Relaxed structures from a DFT study of interstitial H near the interface of Al2O3 on In0.5Ga0.5As(110)

They can include metastable forms and reference structures, such as a clean host or a free molecule. Learned potentials proposed many of the starting structures, and made any amorphous part.

A periodic cell (Al120As108Ga60H9In48O180, net moment 1 μB), relaxed in HSE06:
525
Lattice="11.849 12.4576 0 -11.849 12.4576 0 0.4713 -0.3127 30.4117" pbc="T T T"
As 7.378 8.356 0.148
As 1.606 4.216 0.177
As 1.62 8.318 0.192
As -4.531 8.393 0.183
As 1.652 16.659 0.16
As 1.582 20.765 0.186
As 1.647 12.53 0.299
As -10.266 12.561 0.394
As -4.053 16.656 0.421
Ga 3.077 6.274 0.49
As 7.602 16.845 0.472
Ga 3.071 18.738 0.506
Ga 8.949 10.18 0.61
Ga -2.961 18.974 0.634
Ga -3.017 6.573 0.658
Ga -2.914 10.097 0.737
Ga -2.792 14.432 0.661
Ga 9.091 14.868 0.696
Ga 2.742 10.38 0.823
As -4.11 12.357 0.834
As 7.902 12.517 0.758
Ga -9.201 10.373 0.857
Ga 2.785 14.642 0.886
Ga -9.117 14.669 0.914
H 8.772 12.558 1.995
H -3.287 12.366 2.109
In 0.214 4.243 2.412
In 0.26 8.3 2.437
In 6.07 8.307 2.432
In 0.228 16.672 2.365
In 0.233 20.773 2.443
As -1.449 6.299 2.545
In -5.822 8.31 2.473
In 0.174 12.446 2.477
In -5.742 16.706 2.495
As -1.422 18.731 2.544
In 0.098 0.041 2.57
As 4.446 6.259 2.569
As -1.397 10.333 2.641
As -7.484 10.357 2.609
As 4.449 10.376 2.582
In 5.973 12.477 2.568
As -1.354 14.572 2.625
As 4.484 14.612 2.635
As -7.396 14.659 2.641
In 6.011 16.743 2.576
As 4.374 18.753 2.62
As -1.423 22.806 2.588
As -1.398 2.197 2.732
In -6.018 12.478 2.69
As 1.704 4.223 4.603
Ga -2.834 6.274 4.632
As -4.239 8.332 4.584
As 1.747 8.308 4.602
As 7.63 8.323 4.565
Ga 8.992 10.401 4.626
As 1.724 12.471 4.611
As 7.608 12.486 4.646
Ga -2.852 14.549 4.638
As -4.193 16.639 4.609
As 1.693 16.645 4.582
As 7.633 16.66 4.636
Ga -2.82 18.722 4.623
As 1.692 20.775 4.63
Ga 3.143 6.248 4.658
Ga -8.811 10.395 4.703
Ga -2.861 10.394 4.654
Ga 3.093 10.394 4.664
As -10.146 12.497 4.653
As -4.262 12.478 4.663
Ga -8.795 14.6 4.712
Ga 3.072 14.572 4.69
Ga 8.982 14.574 4.719
Ga 3.077 18.713 4.689
In 0.104 0.028 6.724
In 0.109 4.179 6.684
As 4.474 6.242 6.729
As -1.483 6.255 6.71
In -5.808 8.313 6.691
In 0.121 8.321 6.657
In 6.069 8.314 6.678
As -7.398 10.397 6.724
As -1.479 10.4 6.701
As 4.471 10.392 6.711
In 0.124 12.472 6.683
In 6.049 12.48 6.748
As -1.483 14.537 6.706
In -5.785 16.625 6.705
In 0.108 16.618 6.668
In 6.044 16.636 6.725
As -1.483 18.695 6.711
As 4.441 18.702 6.74
In 0.086 20.785 6.688
As -1.495 22.869 6.698
As -1.485 2.103 6.767
In -5.813 12.482 6.774
As -7.404 14.563 6.763
As 4.447 14.556 6.754
As 1.69 4.166 8.783
Ga -2.841 6.235 8.797
Ga 3.069 6.236 8.767
As -4.207 8.311 8.77
As 1.698 8.313 8.75
As 7.652 8.31 8.77
Ga -8.785 10.384 8.771
Ga -2.843 10.39 8.77
Ga 3.078 10.382 8.754
Ga 9.001 10.401 8.774
As -10.148 12.467 8.798
As -4.21 12.468 8.834
As 1.706 12.461 8.773
As 7.633 12.477 8.831
Ga -2.836 14.536 8.793
Ga 3.063 14.546 8.818
Ga 9.006 14.546 8.834
Ga -8.789 14.552 8.83
As -4.204 16.608 8.796
As 1.683 16.615 8.774
As 7.636 16.618 8.809
Ga -2.838 18.687 8.797
Ga 3.049 18.694 8.779
As 1.683 20.774 8.766
As 4.458 6.22 10.809
In -5.807 8.287 10.845
In 0.121 8.31 10.846
In 6.051 8.288 10.844
As -7.378 10.376 10.796
As -1.491 10.382 10.834
As 4.476 10.376 10.788
As 4.444 18.68 10.816
As -1.498 22.845 10.845
In 0.116 0.001 10.883
As -1.482 2.08 10.903
In 0.124 4.144 10.89
As -1.472 6.224 10.879
In -5.821 12.473 10.907
In 0.122 12.454 10.861
In 6.03 12.475 10.907
As -7.419 14.536 10.908
As -1.481 14.531 10.872
As 4.428 14.535 10.902
In -5.806 16.599 10.873
In 0.122 16.597 10.882
In 6.032 16.604 10.881
As -1.472 18.678 10.882
In 0.11 20.772 10.863
Ga -2.942 10.389 12.844
As 1.761 4.134 12.948
Ga -2.861 6.21 12.943
Ga 3.107 6.217 12.864
As -4.249 8.267 12.948
As 1.75 8.302 12.894
Ga -8.698 10.365 12.867
Ga 3.158 10.364 12.86
Ga 8.906 10.392 12.86
As -10.109 12.412 12.946
As 1.743 12.409 12.928
Ga -2.876 14.524 12.934
As 1.754 16.59 12.944
Ga -2.857 18.67 12.949
Ga 3.095 18.676 12.87
As 1.742 20.763 12.909
As 7.601 8.268 12.955
As -4.272 12.483 13.009
As 7.573 12.484 13.018
Ga -8.745 14.496 13.018
Ga 3.102 14.496 13.011
Ga 8.969 14.527 12.956
As -4.25 16.606 12.985
As 7.593 16.608 12.989
As -1.397 2.087 14.945
In 0.097 8.352 14.926
As -1.583 10.317 14.852
As -7.267 10.426 14.876
As 4.58 10.424 14.877
In -0.006 12.372 14.873
In 11.838 12.374 14.89
As -1.396 14.54 14.927
As -1.59 22.778 14.878
In 0.192 4.134 15.03
As -1.415 6.202 14.978
As 4.371 6.198 14.979
In -5.855 8.243 15.036
In 5.999 8.246 15.047
In 0.183 16.592 15.025
As -1.415 18.669 14.99
As 4.362 18.655 14.982
In 0.101 20.821 14.951
As 4.448 14.48 15.149
In -5.87 16.573 15.076
In 5.975 16.576 15.076
As -7.402 14.481 15.157
In -5.613 12.483 15.31
In 6.236 12.481 15.322
Ga 2.604 6.459 16.702
Ga -8.815 10.333 16.745
Ga 3.017 10.305 16.733
Ga 2.597 18.917 16.706
Ga -2.915 10.288 16.929
As -10.242 12.376 16.931
As 1.615 12.369 16.913
As -3.969 16.359 16.935
As 7.878 16.361 16.937
Ga -2.832 6.069 16.987
Ga 8.935 10.295 16.965
Ga -9.052 14.492 17.031
Ga 2.799 14.488 17.018
Ga -2.842 18.532 16.994
As 1.368 8.489 17.138
As -4.278 8.099 17.157
As 7.566 8.11 17.183
Ga -2.342 14.319 17.2
Ga 9.502 14.335 17.215
As 1.39 20.966 17.159
As 1.476 4.255 17.327
As 1.469 16.71 17.32
As -4.026 12.477 17.438
As 7.819 12.485 17.46
H 3.963 10.397 18.006
H -7.847 10.474 18.002
H -4.736 16.464 18.234
H 7.114 16.478 18.236
O 3.582 6.628 18.339
O -1.516 9.957 18.287
O 3.571 19.069 18.344
O -1.521 22.423 18.337
O -1.097 2.76 18.439
O -1.108 15.219 18.423
O -1.892 5.514 18.84
O -1.897 17.975 18.84
O -8.458 13.9 18.907
O 3.4 13.889 18.89
Al -0.557 4.371 19.047
Al -0.566 16.824 19.031
O -1.382 12.877 19.078
O 10.433 12.882 19.143
O -6.871 16.506 19.144
O 4.986 16.494 19.143
Al -0.851 11.299 19.212
Al 10.984 11.31 19.265
Al -9.754 12.583 19.297
Al 2.103 12.574 19.279
Al 3.791 5.27 19.411
Al 3.793 17.713 19.412
Al 3.868 7.835 19.584
Al -4.81 8.42 19.605
Al 7.041 8.43 19.64
O -6.691 8.999 19.564
O 5.168 9.015 19.607
Al 3.857 20.279 19.587
Al -2.111 9.074 19.723
O -3.801 9.846 19.681
O 8.058 9.85 19.736
O 0.812 11.142 19.719
Al -2.109 21.531 19.768
O 0.799 23.61 19.755
O -3.089 7.631 19.863
Al -0.696 14.229 19.939
O -3.092 20.09 19.88
Al -0.707 1.782 19.97
O -5.578 11.547 20.048
Al -7.831 15.124 20.002
Al 4.028 15.108 19.99
O 6.286 11.537 20.103
O 2.78 4.067 20.239
Al -2.846 5.999 20.248
O 2.784 16.503 20.229
O 1.094 1.345 20.275
Al -6.991 10.594 20.301
O -8.648 11.265 20.26
O 3.212 11.261 20.267
O 1.105 13.79 20.26
Al -2.85 18.456 20.251
O 0.729 5.696 20.435
O 2.305 8.349 20.353
Al 4.866 10.598 20.367
O -5.913 14.74 20.415
O 5.95 14.724 20.412
Al 6.243 16.442 20.4
Al -5.616 16.456 20.403
O 0.751 18.161 20.442
O 2.303 20.813 20.369
O -4.498 5.352 20.538
O 4.53 6.485 20.524
Al 1.9 10.087 20.542
O -4.503 17.817 20.545
O 4.524 18.93 20.525
Al 1.896 22.552 20.565
O -0.924 3.577 20.714
O -0.564 8.505 20.67
Al -5.53 13.112 20.744
O -0.904 16.034 20.697
O -0.58 20.951 20.732
O -1.776 10.693 20.764
O 10.077 10.694 20.828
Al -3.746 11.174 20.755
Al 8.116 11.168 20.82
Al 6.337 13.108 20.78
Al 0.797 7.377 20.91
Al 0.805 19.834 20.928
O -3.804 12.954 21.108
O 8.056 12.947 21.17
O -5.155 7.918 21.376
O 6.698 7.924 21.415
Al 1.66 4.602 21.496
Al 1.668 17.044 21.486
Al 5.934 6.298 21.617
Al 5.944 18.747 21.598
O -1.177 13.64 21.693
O 10.682 13.653 21.747
O -8.31 14.585 21.686
O 3.557 14.56 21.67
Al 1.844 1.775 21.796
Al 1.862 14.211 21.784
O -2.016 5.901 21.867
O -6.414 16.94 21.92
O 5.445 16.925 21.914
O -2.006 18.357 21.86
Al -0.668 9.91 21.971
Al -0.666 22.372 22.034
O -6.863 10.162 22.074
O 4.989 10.171 22.141
O 5.267 12.848 22.103
O -6.608 12.852 22.058
Al -1.622 4.17 22.239
O 1.19 9.933 22.152
Al -2.835 13.835 22.227
Al -1.622 16.619 22.218
O 1.19 22.391 22.182
Al 9.024 13.842 22.279
O 7.773 10.443 22.45
O -4.089 10.455 22.381
O 1.128 3.188 22.526
Al -5.394 9.232 22.526
O 1.148 15.625 22.509
Al 6.455 9.225 22.578
O -3.098 15.569 22.595
O 8.761 15.576 22.636
O 2.618 5.418 22.727
O 0.571 7.064 22.722
O 2.632 17.857 22.718
O 0.584 19.522 22.736
Al -1.216 7.123 23.001
Al -0.379 12.848 23.048
O 1.416 12.928 22.951
O -10.435 12.951 22.972
Al -7.022 14.404 22.995
Al 4.83 14.404 22.997
Al -1.207 19.587 22.994
Al 11.471 12.864 23.107
O 5.186 6.563 23.185
O -1.428 8.849 23.182
Al -7.084 11.579 23.204
O 5.211 19.009 23.17
Al 4.309 5 23.338
O -0.81 11.21 23.283
Al 4.775 11.593 23.273
Al 4.327 17.449 23.331
O -1.41 21.314 23.258
O 11.061 11.221 23.358
O -0.717 4.359 23.73
Al 1.958 9.647 23.721
O -2.91 12.864 23.706
O -0.705 16.787 23.701
Al 1.973 22.078 23.736
O 2.884 8.165 23.834
O 8.966 12.871 23.761
O 2.896 20.595 23.843
Al 1.954 6.6 23.922
Al -3.894 11.357 23.935
O -5.4 14.391 23.886
O 6.47 14.409 23.901
Al 1.976 19.03 23.913
Al 7.979 11.367 23.985
O 4.286 15.839 24.042
O -8.618 10.844 24.106
O 3.185 10.898 24.141
O -7.747 13.154 24.143
Al -4.245 15.715 24.1
Al 7.63 15.732 24.14
O -7.568 15.851 24.054
O -5.714 8.71 24.159
O 6.124 8.695 24.205
O -5.592 11.657 24.165
O 6.282 11.677 24.221
O 4.097 13.174 24.168
Al 0.469 2.978 24.316
Al 0.475 15.401 24.282
O -0.65 1.525 24.437
Al 4.504 7.614 24.411
O -0.664 13.971 24.367
Al 4.543 20.062 24.395
Al -9.482 13.034 24.474
Al 2.348 12.967 24.478
O -1.725 6.684 24.619
Al -1.133 10.016 24.588
O -4.904 17.172 24.638
O -1.729 19.091 24.591
O 6.958 17.183 24.669
Al -1.108 22.496 24.67
O 3.573 6.002 24.915
O 0.69 9.659 24.911
O -2.984 10.248 24.941
O 2.066 14.648 24.947
O 3.613 18.436 24.903
O 0.685 22.101 24.939
O 2.074 2.235 24.963
O 8.926 10.288 25.011
Al -2.34 13.701 25.22
Al -0.609 17.735 25.237
Al -0.617 5.316 25.27
Al -5.864 13.076 25.274
Al 6.045 13.138 25.272
Al 9.518 13.708 25.296
O -3.023 15.338 25.34
O 0.898 6.382 25.396
O 8.848 15.348 25.393
O 0.918 18.789 25.375
Al -8.151 15.249 25.597
Al 3.697 15.189 25.562
O 0.246 16.246 25.84
O 0.243 3.827 25.867
Al 6.515 8.427 25.918
Al -5.266 8.483 25.869
Al -8.474 11.003 25.926
Al 3.307 11.011 25.994
O -9.727 12.248 26.009
O 2.032 12.231 26.044
O -4.139 12.895 25.954
O 7.734 12.933 25.986
O -4.308 6.988 26.064
O -6.972 8.081 26.111
O 4.791 8.114 26.138
O -4.338 19.409 26.068
Al -2.589 19.405 26.107
Al -2.562 7.023 26.152
O 4.924 11.399 26.302
O -6.882 11.471 26.288
O -6.846 14.235 26.338
O 5.03 14.229 26.338
Al -5.013 17.708 26.269
Al 6.868 17.748 26.294
O -1.079 10.313 26.357
O -1.026 22.813 26.532
Al 3.759 5.595 26.65
Al 3.805 18.008 26.629
O 3.001 16.394 26.721
O -1.646 18.046 26.733
O 2.624 22.066 26.698
O 2.972 3.97 26.759
O -1.642 5.65 26.766
O 2.507 9.684 26.827
Al 0.644 9.932 26.767
Al 8.902 10.021 26.801
Al -2.863 10.09 26.769
Al 0.796 22.279 26.76
O 7.103 9.741 26.921
O -4.705 9.799 26.893
O -1.769 13.835 26.872
O 5.354 5.376 27.046
O 10.068 13.809 26.979
Al 1.163 6.803 27.143
Al -2.869 15.467 27.144
O 5.388 17.828 27.086
Al 1.216 19.188 27.116
Al 8.977 15.488 27.198
Al 1.33 16.071 27.227
O -2.371 20.771 27.187
Al 1.299 3.645 27.276
O -2.4 8.367 27.273
O 2.878 6.94 27.446
O 2.926 19.361 27.422
Al 3.714 8.542 27.529
O -4.123 16.725 27.466
O 7.736 16.751 27.498
O 0.338 20.648 27.532
Al 3.799 20.952 27.479
O 0.286 8.264 27.582
Al -6.072 10.713 27.672
Al 5.74 10.698 27.69
Al -3.924 12.777 27.717
O 0.933 1.937 27.836
Al -10.042 12.739 27.779
Al 1.756 12.742 27.841
Al 7.925 12.786 27.756
O 0.946 14.4 27.823
O 9.029 11.407 27.933
O 0.749 17.666 27.93
O 0.767 23.711 27.903
O 0.728 5.262 27.96
O -2.776 11.445 27.97
O 0.493 11.428 27.966
Al -6.878 13.643 28.088
Al 4.963 13.63 28.08
O 3.406 12.947 28.21
Al -0.765 14.275 28.232
O -1.441 3.506 28.29
Al 10.827 11.193 28.299
O -5.557 12.309 28.297
O 6.28 12.298 28.288
O -8.434 12.969 28.273
O -3.806 14.421 28.276
O 8.019 14.444 28.315
O -1.453 15.92 28.302
Al -0.988 17.61 28.321
Al -0.775 1.834 28.351
Al -1.005 5.211 28.359
O -7.089 9.549 28.433
O 4.73 9.546 28.485
Al -1.169 20.627 28.55
Al -1.198 8.255 28.62
Al -1.132 11.469 28.784
Al -4.894 15.754 28.849
Al 6.91 15.783 28.859
O -6.412 15.007 29.022
O 5.407 14.995 29.025
O -1.371 6.611 29.35
O 11.05 12.738 29.258
O -1.341 19.011 29.304
O -1.257 22.193 29.348
O -1.277 9.81 29.493
O -1.155 13.145 29.497
H 4.611 5.948 29.739
H 4.634 18.452 29.783
H 11.812 12.632 29.885
